Simulation summary

α-cristobalite SiO₂ (101) with silanol number αOH = 4.9 nm⁻² (single silanols), N atom (in C10H31N5Ta; bonded to H, 2 C and Ta) of reacted Ta(NMe2)5 (turned into C10H31N5Ta (with H from the slab, on O)), coverage 0.61 per nm²; HSE06 ΔSCF on r²SCAN+rVV10 geometries (remark: not checked against measurements; other products may be lower); core-level N 1s binding-energy shift (relative to N bonded to 2 C and Ta in gaseous Ta(NMe2)5, a mean over 5 such atoms): 2.27 eV
zirconium oxide ZrO₂ (P4₂/nmc), tetragonal structure, in tension along [110], other stresses relaxed; DFT (r2SCAN) (remark: on a k-mesh that may miss the band edges; past the first instability in r2SCAN); calculated band gap (at 5% tensile strain): 4.07 eV; calculated band gap (at 7.5% tensile strain): 3.79 eV; calculated band gap (at 10% tensile strain): 3.50 eV; calculated band gap (at 12.5% tensile strain): 3.21 eV; calculated band gap (at 15% tensile strain): 2.94 eV; calculated band gap (at 17.5% tensile strain): 2.68 eV
Si, As_Si–Niᵢ pair, net spin 0 μB at charge +1 and 1 μB at charge 0; HISS (remark: the pair isn't bound at some charges; depends on the cell's size); mass-weighted displacement ΔQ between the charge states (+1/0): 0.47 amu^½ Å; largest displacement of an atom between the charge states (+1/0): 0.05 Å
non-crystalline Ga-Zn oxide of metal composition Ga:Zn = 1:5, Ga atom (with a share of the trapped electrons; neighbours O at 1.87, 1.91 and 1.96 Å; nearest metal Zn at 2.48 Å; 4.16 Å from the defect) at interstitial H (charge -1; as a hydroxyl; nearest metals Zn at 2.4 Å, Zn at 2.5 Å, Zn at 2.5 Å, Zn at 2.6 Å and Ga at 2.8 Å); DFT (r2SCAN) (remark: a learned potential made the glass; metals trap two of the electrons, and in HSE06 such forms are almost never as stable as charge +1; includes a lasting rearrangement of the glass); gain of s electrons in the atom's sphere (relative to the same atom without the defect): 0.11
wurtzite BeO, Auᵢ; hybrid DFT (HSE06) (remark: a lower state may be missing; spin-orbit coupling matters here, and is left out; the carriers may be the host's own; less sure for a partly filled d or f shell; a charge may not be stable; the host's gap may be too narrow; this method missed its lab check); transition level above valence band (+4/+3): 0.03 eV; transition level below conduction band (+4/+3): 9.54 eV; transition level above valence band (+1/0): 5.88 eV; transition level below conduction band (+1/0): 3.68 eV; transition level above valence band (0/-1): 5.89 eV; transition level below conduction band (0/-1): 3.68 eV
[Ga(C₂H₃O₂)₃(H₂O)₃] (solvent: water), octahedral, singlet, ligand bound by 3 carboxyl O; ligand, in any protonation state: acetate; B3LYP-D4/C-PCM with 12 explicit outer waters; mean bond length from Ga to the ligand's carboxyl O: 1.996 Å; mean bond length from Ga to water: 2.002 Å; number of hydrogen bonds donated to the outer waters: 3; number of hydrogen bonds accepted from the outer waters: 5
bare tetragonal SrTiO3(001), TiO2-ended, ordered monolayer of the phosphonic acid C6H7O3P (R-PO(OH)2 → RPO3H* + H*, R = phenyl, H* on a surface anion), 4.95 molecules per nm², 3 per cell; rev-vdW-DF2 (remark: this kind of calculation missed its lab check; not every molecule is bonded to the surface; protons moved, so the layer isn't quite the equation's product); monolayer thickness (from the uncoated surface's top atom to the molecules', not counting H): 7.5 Å
amorphous In-Ga-Zn-O (In:Ga:Zn = 1:1:2), O atom (bonded to 1 Ga and 2 Zn; 3.65 Å from the defect) at an O vacancy holding one H (charge +1; as H on metal; the missing O was bonded to 1 Ga and 2 Zn; nearest metals Ga at 1.9 Å, Zn at 1.9 Å, Zn at 2.5 Å, Ga at 3.3 Å and Zn at 3.4 Å); HSE06 on r²SCAN geometries (remark: such values missed their lab check; a learned potential made the glass); quadrupole coupling C_Q of ¹⁷O: -3.45 MHz